- kotulskite (PdTe) (P63/mmc), +1.12% shear strain between [1-100] and [0001]: r2SCAN meta-GGA DOS near E_F (about ±0.2 eV) 0.503 states/eV per atom, mean Fermi velocity ⟨v_F⟩ 5.905 10⁵ m/s, energy relative to the unstrained structure 0.143 meV per atom, shearing stress 0.185 GPa
- In3GaO (Pm-3m, no. 221): TM DOS near E_F (about ±0.2 eV) 0.540 states/eV per atom
- Rh2Al3 (P-3m1): r2SCAN meta-GGA DOS near E_F (about ±0.2 eV) 0.551 states/eV per atom
- Y2CoNi4Si3 (P-4m2, no. 115), +1% [100] uniaxial strain: r2SCAN meta-GGA DOS near E_F (about ±0.2 eV) 0.631 states/eV per atom, spin polarisation near the Fermi level -10.90 %, maximum local spin moment 1.939 μB, energy relative to the unstrained structure 0.841 meV per atom, uniaxial stress (tension positive) 1.906 GPa
- LaLuSbBi (R3m): GGA-PBEsol DOS near E_F (about ±0.2 eV) 0.168 states/eV per atom, mean Fermi velocity ⟨v_F⟩ 6.217 10⁵ m/s
- Ti3Ga (I4/mmm): WC+SOC DOS near E_F (about ±0.2 eV) 0.960 states/eV per atom, mean Fermi velocity ⟨v_F⟩ 2.510 10⁵ m/s
- TaV2C2 (R-3m), -0.8% biaxial strain in the (11-20) plane: r2SCAN meta-GGA DOS near E_F (about ±0.2 eV) 0.479 states/eV per atom, energy relative to the unstrained structure 2.503 meV per atom, average in-plane normal stress (+ tensile, − compressive) -4.548 GPa
- SrNiCoSn2 (P4/nmm, no. 129): r2SCAN meta-GGA DOS near E_F (about ±0.2 eV) 0.847 states/eV per atom
- Co4Fe3Ni (P-4m2, no. 115), at 3 gigapascals: r2SCAN meta-GGA DOS near E_F (about ±0.2 eV) 0.579 states/eV per atom, spin polarisation near the Fermi level -48.46 %, maximum local spin moment 2.978 μB, orbital magnetic moment of the most magnetic element 0.051 μB
- YFe2GeP (I4mm, no. 107), +2.4% [110] uniaxial strain: GGA-PBEsol DOS near E_F (about ±0.2 eV) 0.551 states/eV per atom, energy relative to the unstrained structure 6.526 meV per atom, uniaxial stress (tension positive) 6.122 GPa
- TbMnSb2 (P4/nmm, no. 129), +1.2% (001) biaxial strain: r2SCAN meta-GGA DOS near E_F (about ±0.2 eV) 1.005 states/eV per atom, spin polarisation near the Fermi level -44.60 %, maximum local spin moment 5.954 μB, average in-plane normal stress (+ tensile, − compressive) 1.585 GPa
- LaAuIn5 (P4/mmm, no. 123): HSE06 hybrid DFT DOS near E_F (about ±0.2 eV) 0.323 states/eV per atom, polycrystalline shear modulus in the Voigt-Reuss-Hill approximation 25.90 GPa, E_Hill 67.85 GPa, elastic stiffness c11 104.9 GPa, elastic stiffness c12 27.57 GPa, elastic stiffness c13 40.81 GPa
- CrMn2Pd (Fm-3m): GGA-PBEsol (remark: doubtful) DOS near E_F (about ±0.2 eV) 1.147 states/eV per atom, mean Fermi velocity ⟨v_F⟩ 2.623 10⁵ m/s, spin polarisation near the Fermi level -6.32 %, maximum local spin moment 3.224 μB
- RuCoAl2 (P4/mmm, no. 123), at the lattice parameters of FeCoAl2: HLE17 DOS near E_F (about ±0.2 eV) 0.329 states/eV per atom, mean Fermi velocity ⟨v_F⟩ 6.445 10⁵ m/s, maximum local spin moment 0.002 μB
- T′-lanthanum copper oxide (I4/mmm, no. 139), under +3.6% shear between [100] and [001]: GGA-PBEsol DOS near E_F (about ±0.2 eV) 0.120 states/eV per atom, energy relative to the unstrained structure 2.719 meV per atom
- LuPt3Ge (P4mm, no. 99): GGA-PBEsol DOS near E_F (about ±0.2 eV) 0.358 states/eV per atom, polycrystalline shear modulus in the Voigt-Reuss-Hill approximation 48.71 GPa, E_Hill 130.7 GPa, elastic stiffness c11 207.0 GPa, elastic stiffness c12 108.3 GPa, elastic stiffness c13 96.47 GPa